Calculated properties

formula; symmetry; case; functional; result
w-InN; -; -; PET-MAD-S 1.6 (machine-learned potential); lowest optical phonon at the zone centre (negative if imaginary) 87.63 cm⁻¹
B4 MgO; -; ε_biax = -2% in the (10-10) plane; PET-OMAD-S (machine-learned potential); lowest optical phonon at the zone centre (negative if imaginary) 186.4 cm⁻¹
ordered W0.4Mo0.6; #69; -; PET-OMAD-S (machine-learned potential); lowest optical phonon at the zone centre (negative if imaginary) 84.86 cm⁻¹
HfSSe; #12; under an applied pressure of 6 GPa; PBE+D3(BJ); lowest optical phonon at the zone centre (negative if imaginary) 61.94 cm⁻¹
Ga3PAsSb; #44; -; SevenNet-0 (machine-learned potential); lowest optical phonon at the zone centre (negative if imaginary) 61.57 cm⁻¹
WTi3O8; #10; -; PBEsol; lowest optical phonon at the zone centre (negative if imaginary) 105.4 cm⁻¹
Na6CS; #187; -; PET-OMat-S (machine-learned potential); lowest optical phonon at the zone centre (negative if imaginary) 67.44 cm⁻¹
TlGaF4; I-4m2; -; LDA; lowest optical phonon at the zone centre (negative if imaginary) -43.96 cm⁻¹
Z phase (NbCrN); -; -; PET-MAD-S 1.6 (machine-learned potential); lowest optical phonon at the zone centre (negative if imaginary) 139.8 cm⁻¹
CoPtFe2; Pmmm; -; SevenNet-0 (machine-learned potential); lowest optical phonon at the zone centre (negative if imaginary) 98.02 cm⁻¹
Bi2S3; #166; ε_biax = +0.75% in the (0001) plane; optB88-vdW; lowest optical phonon at the zone centre (negative if imaginary) 41.31 cm⁻¹
ordered W0.5Mo0.5SSe; #8; shear strain of +1.2% between the [010] and [001] directions; PBE+D3(BJ); "lowest optical phonon at the zone centre (negative if imaginary) 117.4 cm⁻¹; mean electronic relative permittivity 13.32; long-wavelength refractive index (mean over directions) 3.650"
ordered In0.75Ga0.25Sb0.25P0.75; #160; ε_biax = -1% in the (0001) plane; PET-OMAD-S (machine-learned potential); lowest optical phonon at the zone centre (negative if imaginary) 48.16 cm⁻¹
PbSi7C8; Pm; -; PET-OMAD-S+D3(BJ) (machine-learned potential); lowest optical phonon at the zone centre (negative if imaginary) 79.53 cm⁻¹
KLaZr2O6; #123; -; r2SCAN; lowest optical phonon at the zone centre (negative if imaginary) -71.38 cm⁻¹
hcp Cu; -; -; revPBE; lowest optical phonon at the zone centre (negative if imaginary) 101.0 cm⁻¹